Calculated properties

We ran PBEsol+DMFT on CoPd$_{3}$Ni$_{4}$ (P4/mmm) and found that its largest lasting moment of a d shell in the paramagnet is 1.502 μB, its largest instantaneous moment of a d shell is 1.858 μB and its mass enhancement of the quasiparticles is 3.062.
We ran optB88-vdW on SbGa$_{2}$B$_{2}$P$_{5}$ (R3m) (pressurized to 1.5 GPa) and found that its density of states within about 0.2 eV of the Fermi level is 0.240 states/eV per atom.
We ran MACE-MPA-0 (machine-learned potential) on Nb$_{4}$Mo$_{3}$Pt (Pmmm) (ε$_{biax}$ = +4.5% in the (001) plane, all other strains zero) and found that its lowest optical phonon at the zone centre (negative if imaginary) is 52.87 cm⁻¹.
We ran HSE12 on CdHg$_{3}$Te$_{4}$ (Amm2) and found that its volume is 35.0 Å³/atom.
We ran PET-OMat-S (machine-learned potential) on NaLiBe$_{2}$Bi$_{2}$ (P-3m1) (remark: without LO-TO splitting) and found that its highest zone-center phonon is 408 cm-1.
We ran MACE-MPA-0 (machine-learned potential) on Cu2CdGeSe3Te (Cm) and found that its shear modulus (Hill average) is 17.49 GPa, its Young's modulus (Hill average) is 46.86 GPa, its Poisson's ratio (Hill average) is 0.340, its longitudinal speed of sound in a polycrystal is 3.607 km/s, its transverse speed of sound in a polycrystal is 1.777 km/s and its elastic Debye temperature is 202.2 K.
When ScSi$_{2}$ (scandium disilicide) (P6/mmm) is calculated with DFT (PBEsol), the resistivity times mean free path, ρλ (in the basal plane) is 7.160 10⁻¹⁶ Ω m² and the resistivity times mean free path, ρλ (along c) is 11.25 10⁻¹⁶ Ω m².
We ran r²SCAN+D3(BJ) on In$_{2}$S$_{2}$BrI (Cm) and found that its formation energy is -0.90 eV/atom.
When Ba$_{3}$In$_{2}$O$_{6}$ (I4/mmm) (-1% uniaxial strain parallel to [110]) is calculated with r²SCAN50, the computed smallest direct gap is 5.832 eV.
We ran HLE17 on InTaO$_{4}$ (indium orthotantalate) (Cmmm) ([010]–[100] shear strain: +1.5%) and found that its computed smallest direct gap is 2.688 eV.
We ran r²SCAN+rVV10 on SnW4S3Se7 (P3m1) and found that its density is 7.956 g/cm³, its mean distance to the nearest neighbour is 2.520 Å, its lattice constant a is 3.431 Å, its lattice constant c is 30.77 Å and its mean distance from the W site to its 6 nearest neighbours is 2.514 Å.
When HfGe2N4 (I-42d) is calculated with HSE06 hybrid DFT (remark: doubtful: it includes the strain energy of another functional's geometry), the energy of mixing from Hf3N4 and Ge3N4 in the I-43d structure is 90.15 meV/atom.
We ran SevenNet-0 (machine-learned potential) on Cd$_{4}$ZnS$_{5}$ (I-4m2) (remark: without LO-TO splitting) and found that its highest zone-center phonon is 278 cm-1.
We ran DFT (PBEsol) on Cs$_{2}$NaAsBr$_{6}$ (Fm-3m) and found that its volume is 33.4 Å³/atom.
We ran r2SCAN meta-GGA on CaMgPd$_{2}$Ga$_{2}$ (P-3m1) and found that its resistivity at 300 K is 14.4 μΩ cm.
We ran HISS on NiTi (P2$_{1}$/m) (-1% uniaxial strain parallel to [100]) and found that its density of states within about 0.2 eV of the Fermi level is 0.223 states/eV per atom, its mean Fermi velocity is 4.521 10⁵ m/s, its energy relative to the unstrained cell is 0.580 meV/atom and its uniaxial stress, positive in tension is -2.001 GPa.
When AgBiSnS4 (Imma) is calculated with DFT (PBEsol), the shear modulus (Hill average) is 17.71 GPa, the Young's modulus (Hill average) is 48.61 GPa, the Poisson's ratio (Hill average) is 0.372, the longitudinal speed of sound in a polycrystal is 3.944 km/s, the transverse speed of sound in a polycrystal is 1.780 km/s and the elastic Debye temperature is 207.4 K.
When CuHg$_{2}$InTe$_{4}$ (Cm) (under biaxial strain of +1.2% in the (010) plane) is calculated with DFT (PBEsol), the lowest optical phonon at the zone centre (negative if imaginary) is 21.28 cm⁻¹.
We ran r2SCAN meta-GGA on Ti$_{2}$MoNi (P4/mmm) (remark: without LO-TO splitting) and found that its highest zone-center phonon is 307 cm-1.
We ran HISS+SOC on Al$_{2}$Ga$_{2}$P$_{3}$As (P3m1) and found that its computed band gap is 2.41 eV.
When LaYTl$_{2}$S$_{4}$ (P2/m) is calculated with r2SCAN meta-GGA, the lowest optical phonon at the zone centre (negative if imaginary) is 29.65 cm⁻¹, the mean electronic relative permittivity is 6.397 and the long-wavelength refractive index (mean over directions) is 2.529.
When Ti$_{3}$Pt$_{4}$ (I4/mmm) is calculated with HSEsol, the volume is 15.5 Å³/atom.
We ran SOGGA on PbSe$_{2}$ (lead diselenide) (I4/mcm) (pressurized to 1.5 GPa) and found that its lowest optical phonon at the zone centre (negative if imaginary) is -52.80 cm⁻¹.
We ran DFT (PBEsol) on HfGa$_{2}$ (P6/mmm) and found that its formation energy is -0.38 eV/atom.
We ran WC on Ba2YAgO4 (P4/mmm) and found that its formation energy is -2.45 eV/atom.
When Sn$_{2}$Sb$_{2}$Te$_{2}$Se$_{3}$ (Cm) is calculated with r2SCAN meta-GGA, the volume is 30.7 Å³/atom.
When CaIrB (P-6m2) is calculated with DFT (PBEsol), the volume is 16.5 Å³/atom.
We ran DFT (PBEsol) on Sn$_{5}$MgS$_{4}$Te$_{2}$ (P3m1) and found that its formation energy is -0.35 eV/atom.
When InGa5Sb6 (R3) (+2% biaxial strain in the (0001) plane) is calculated with PET-OMAD-S (machine-learned potential), the energy relative to the unstrained cell is 7.457 meV/atom and the mean in-plane stress, positive in tension is 1.960 GPa.
When NaCd2GaS4 (I-42m) is calculated with DFT (PBEsol), the electron effective mass is 0.18 m_e.
When LaInS$_{2}$ (R-3m) is calculated with DFT-LDA, the hole mass (harmonic mean over directions) is 0.334 m_e.
When CdHgZn$_{2}$Te$_{4}$ (Cm) (uniaxial strain ∥ [100]: +2%, transverse dimensions constant) is calculated with TASK, the computed smallest direct gap is 1.212 eV.